Computed values

Calculations on a chromium dopant on a mercury site (Cr$_\text{Hg}$) in tiemannite (HgSe) (1/16 substitution) with DFT-r2SCAN yield a substitution energy of -0.18 eV.
Calculations on a silicon dopant on an aluminum site (Si$_\text{Al}$) in Al$_6$ZnPdSr$_2$ (R-3) (1/24 substitution) with r2SCAN+SOC (remark: doubtful: it includes the strain energy of another functional's geometry) yield a substitution energy of 0.51 eV.
Calculations on P substituting for Se (3-fold site) in PbCdSe2 (R3m) (1 in 14) with SCAN+rVV10 (remark: doubtful: it includes the strain energy of another functional's geometry) yield a substitution energy of 2.29 eV.
With DFT-r2SCAN, we obtain for Au substituting for Al in L12 TiAl3 (Pm-3m) (1 in 24) a substitution energy of -0.95 eV.
With PET-OMat-S+D3(BJ) (machine-learned potential), we obtain for Br substituting for Se in Mo2S2SeTe (P-6m2) (1 in 6) a substitution energy of 0.63 eV.
Calculations on a cadmium dopant on an aluminum site (Cd$_\text{Al}$) in Al$_2$Mo$_5$Ti (P-4m2) (1/8 substitution) with r2SCAN+D3(BJ)-ATM (remark: doubtful: it includes the strain energy of another functional's geometry) yield a substitution energy of 2.38 eV.
With DFT-PBEsol, we obtain for Ru substituting for Rh (next to 8 Ti) in Ti3MoRh2 (P-3m1) (1 in 12) a substitution energy of 0.25 eV.
With MACE-MPA-0+D3(BJ) (machine-learned potential), we obtain for a copper dopant on a magnesium site (Cu$_\text{Mg}$) in MgCaS$_2$O$_8$ (P-3m1) (1/6 substitution) a substitution energy of 5.58 eV.
With vdW-DF2, we obtain for a silicon dopant on an aluminum site (Si$_\text{Al}$) in purple gold (Al$_2$Au) (1/16 substitution) (remark: doubtful: it includes the strain energy of another functional's geometry) a substitution energy of 1.48 eV.
Calculations on a lead dopant on a gallium site (Pb$_\text{Ga}$) in GaRh$_5$Mg$_2$B$_2$ (P4/mbm) (1/4 substitution) with DFT-r2SCAN yield a substitution energy of 2.17 eV.
Calculations on a selenium dopant on a molybdenum site (Se$_\text{Mo}$) in MoAs$_2$ (C2/m) (1/12 substitution) with DFT-r2SCAN yield a substitution energy of 3.42 eV.
Calculations on a scandium dopant on a strontium site (Sc$_\text{Sr}$) (14-fold site) in Ga$_5$InSr$_3$Ba$_2$ (P-6m2) (1/12 substitution) with PET-MAD-S 1.6 (machine-learned potential) yield a substitution energy of 0.58 eV.